First-principles data

We ran r²SCAN on P2TeO4F6 (Fdd2, orthorhombic) and found that its magnetization M is 0.0 Bohr magnetons per atom. When Cs3H3P2O6 (Cm, monoclinic) is calculated with r²SCAN, the magnetization M is 0.0 Bohr magnetons per atom. We ran r²SCAN on Mn3PN4 (I-42m, tetragonal) (remark: the magnetic order is undecided) and found that its magnetization M is 0.0 Bohr magnetons per atom. When AlAu3Na2 (R-3m, rhombohedral) is calculated with r²SCAN, the magnetization M is 0.0 Bohr magnetons per atom. We ran GGA-PBE on NiLaTe (P6_3/mmc, hexagonal) and found that its magnetization M is 0.0 Bohr magnetons per atom. We ran r²SCAN on Na2LiAlP2 (P-4m2) and found that its magnetization M is 0.0 Bohr magnetons per atom. We ran r²SCAN on Li3CsCl4 (P-62c, hexagonal) and found that its magnetization M is 0.0 Bohr magnetons per atom. We ran r²SCAN on BeMgLaH7 (P2_12_12_1, orthorhombic) and found that its magnetization M is 0.0 Bohr magnetons per atom. When Co2TeSe (P-6m2) is calculated with r2SCAN+rVV10, the magnetization M is 0.7 Bohr magnetons per atom. We ran GGA-PBE on HfAlYO5 (C2/c, monoclinic) and found that its magnetization M is 0.0 Bohr magnetons per atom. We ran GGA-PBE on SrRu2B2 (I4/mmm) and found that its magnetization M is 0.0 Bohr magnetons per atom. We ran r2SCAN+rVV10 on BaAu2Se2 (Fmmm) and found that its magnetization M is 0.0 Bohr magnetons per atom. When GaNbIr2 (P6_3/mmc, hexagonal) is calculated with GGA-PBE, the magnetization M is 0.0 Bohr magnetons per atom. We ran r²SCAN on Fe3NiCs4O8 (P-4, tetragonal) and found that its magnetization M is 0.1 Bohr magnetons per atom. When V2RbO4 (C2/m, monoclinic) is calculated with GGA-PBE, the magnetization M is 0.4 Bohr magnetons per atom. When Hg2O (Cmcm, orthorhombic) is calculated with GGA-PBEsol, the magnetization M is 0.0 Bohr magnetons per atom.